Simulation summary

crystal, space group, functional, energy offset between the first and second valence bands [eV]
GaNa3K2Br6, C2/m, r2SCAN+rVV10, 1.16
OsNdH5, Cmcm, DFT (r2SCAN), 0.04
C15H15N3S, P-1, r2SCAN+rVV10, 0.00
C14H20O3S, C2, r2SCAN+rVV10, 0.00
CsClF2, Pnnm, DFT (r2SCAN), 0.00
LiK2AsS4, Fddd, r2SCAN+rVV10, 0.00
AgVO3 (silver vanadium trioxide), R-3, DFT (r2SCAN), 0.00
Sn2BaP2, P4_2mc, r2SCAN+rVV10, 0.13
RbAsSe3, P2_1, r2SCAN+rVV10, 0.27
Al5Bi3S12, Ia-3d, DFT (r2SCAN), 0.00
BaLi2AsP, I4mm, DFT (r2SCAN), 0.00
YNaSi2O6, P2_1/c, DFT (r2SCAN), 0.00
Nb2SrO4, Pbcm, DFT (r2SCAN), 0.35
YInAs2O8, I-4m2, DFT (r2SCAN), 0.06
PbGeO3 (lead metagermanate), R-3, DFT (r2SCAN), 0.17
Na2SrZn2S4, C2/m, DFT (r2SCAN), 0.13
KGaO2, Pbca, DFT (r2SCAN), 0.00
C10H16BrCuN4S2, C2/c, r2SCAN+rVV10, 0.00
C19H20Ru, P-1, r2SCAN+rVV10, 0.00
Cs2TiW3O12, R-3m, DFT (r2SCAN), 0.00
Tl6SCl4, P4/mnc, r2SCAN+rVV10, 0.38
CuFr5O2Te, P4/mmm, r2SCAN+rVV10, 0.00
Sc2Ba3O5I2, I4/mmm, r2SCAN+rVV10, 0.00
KCdCl3 (potassium trichlorocadmate), Pnma, r2SCAN+rVV10, 0.00
Al2HgCaBr8, R-3, r2SCAN+rVV10, 1.16
anti-Ruddlesden-Popper Ba4Sb2O, I4/mmm, r2SCAN+rVV10, 0.00
TlErF4, Cmcm, DFT (r2SCAN), 0.00
Ba3Sb2O6, C2/m, DFT (r2SCAN), 1.34
C10H10BiN11, Cmc2_1, r2SCAN+rVV10, 0.00
RhIn3Li4O8, R-3m, DFT (r2SCAN), 0.02
YTb2Tl3S6, C2/m, r2SCAN+rVV10, 1.05
OsSbS, P2_1/c, DFT (r2SCAN), 0.00